Computed values

VTaFe2O8 (Amm2) by PBE+U (remark: doubtful: it includes the strain energy of another functional's geometry) -> energy relative to the composition-weighted average of FeVO4 and FeTaO4 in their Cmcm forms 6.417 meV/atom